First-principles data

We ran DFT (r2SCAN) on γ-LiIO3 and found that its highest LO frequency of the IR-active modes is 860 cm-1.

We ran r²SCAN and r²SCAN+rVV10 on monoclinic SbS2 (space group C2/m) and found that its highest LO frequency of the IR-active modes is 343 cm-1.

We ran r²SCAN and HSE06 on beta-Cu2V2O7 (space group C2/c) and found that its highest LO frequency of the IR-active modes is 1020 cm-1.

When orthorhombic Ni2CoO2(BO3) (space group Pbam) is calculated with r²SCAN+U and HSE06, the highest LO frequency of the IR-active modes is 1364 cm-1.

When monoclinic AgCu2F6 (space group P21/c) is calculated with r²SCAN and HSE06, the highest LO frequency of the IR-active modes is 598 cm-1.

We ran DFT (r2SCAN) on TiRhBi (space group F-43m) and found that its highest LO frequency of the IR-active modes is 251 cm-1.

When cubic MgZn3S4 (space group P-43m) is calculated with DFT (r2SCAN), the highest LO frequency of the IR-active modes is 396 cm-1.

We ran DFT (r2SCAN) on orthorhombic La2SnO2S3 (space group Pnma) and found that its highest LO frequency of the IR-active modes is 519 cm-1.

When orthorhombic CaSiO3 (space group Imma) is calculated with DFT (r2SCAN), the highest LO frequency of the IR-active modes is 895 cm-1.

We ran r²SCAN and HSE06 on tetragonal CuMg14ZnO16 (space group P4/mmm) and found that its highest LO frequency of the IR-active modes is 704 cm-1.

We ran DFT (r2SCAN) on tetragonal CaYON (space group P4/mmm) and found that its highest LO frequency of the IR-active modes is 571 cm-1.

When clinopyroxene NaGe2VO6 is calculated with r²SCAN+U and HSE06, the highest LO frequency of the IR-active modes is 937 cm-1.

When rhombohedral CuNi2AsO6 (space group R3) is calculated with r²SCAN+U and HSE06, the highest LO frequency of the IR-active modes is 699 cm-1.

When orthorhombic Y2Cu2O5 (space group Pna21) is calculated with r²SCAN and HSE06, the highest LO frequency of the IR-active modes is 647 cm-1.

When orthorhombic MnSiON (space group Pca21) is calculated with r²SCAN+U and HSE06, the highest LO frequency of the IR-active modes is 1068 cm-1.

We ran r²SCAN and r²SCAN+rVV10 on trigonal FeSn2(CN)6 (space group P-3) and found that its highest LO frequency of the IR-active modes is 2136 cm-1.

We ran r²SCAN and r²SCAN+rVV10 on Se (space group C2221) and found that its highest LO frequency of the IR-active modes is 298 cm-1.

When monoclinic Ag2In2SiSe6 (space group Cc) is calculated with r²SCAN and r²SCAN+rVV10, the highest LO frequency of the IR-active modes is 463 cm-1.

When monoclinic SiO2 (space group P21/c) is calculated with DFT (r2SCAN), the highest LO frequency of the IR-active modes is 1255 cm-1.

When hexagonal RbGe3NbO9 (space group P-6c2) is calculated with DFT (r2SCAN), the highest LO frequency of the IR-active modes is 926 cm-1.

When tetragonal ThOTe (space group P4/nmm) is calculated with DFT (r2SCAN), the highest LO frequency of the IR-active modes is 549 cm-1.

When tetragonal BaNd2PdO5 (space group P4/mbm) is calculated with DFT (r2SCAN), the highest LO frequency of the IR-active modes is 685 cm-1.

We ran r²SCAN and r²SCAN+rVV10 on tetragonal AgGaSnS4 (space group I-4) and found that its highest LO frequency of the IR-active modes is 380 cm-1.

We ran DFT (r2SCAN) on Mg6HfO8 (space group Fm-3m) and found that its highest LO frequency of the IR-active modes is 698 cm-1.